Computed values

PBE+D3(BJ) run on Al2Ga2C3 (11-20) surface (space group R-3m, rhombohedral), 5.0 Å thin film finished: VBM depth below vacuum = 4.7 eV
PBEsol run on PdTiSi2 (0 1 0) surface (space group P21/m, monoclinic), 3.5 Å thin film finished: E_vac − EF = 4.6 eV
PET-OMat-S (machine-learned potential) run on NbTa2P3 (space group P-62m, hexagonal) finished: average volume per atom = 16 Å^3/atom
PBE run on Ge3Si3N8 (space group R3, rhombohedral), B incorporated on the Si sublattice (B_Si), on 1 of 6 sublattice sites finished: ΔE_sub = 2.7 eV
PBEsol run on TiCrC2 (space group R-3m), (10-10) surface, 5.1 Å film (remark: doubtful) finished: computed VBM–CBM gap = 0.0 eV
PBEsol run on Ag5CuSn2 (space group Pm) finished: E_f = 0.0 eV atom⁻¹
LDA run on manganese silicon nitride (MnSiN2) (space group Pna21, orthorhombic) finished: largest atomic spin magnetic moment = 4.395 μB
MACE-MPA-0+D3(BJ) (machine-learned potential) run on calcium magnesium silicide (CaMgSi) (space group F-43m, cubic) finished: bulk modulus B0 = 57 GPa
PBEsol run on Zr3TiO8 (space group I-42m) finished: average volume per atom = 11 Å^3/atom
PBEsol run on Zr3C2 (space group R-3c, rhombohedral), neutral Zr vacancy defect (v_Zr), supercell of 30 atoms finished: DOS within ~0.4 eV of EF = 0.611 states/eV per atom
PET-OMat-S (machine-learned potential) run on Al4In4ScY3N12 (space group P3m1, trigonal), neutral Y-on-In antisite (Y_In) (site 1 of 2), 24-atom simulation cell, with respect to the elemental phases finished: formation energy = -4.0 eV
PBE+D3(BJ) run on AuBr (space group P42/ncm), sheet, 2 layers (remark: doubtful) finished: hole effective mass mh* harmonically averaged over directions = 0.420 mₑ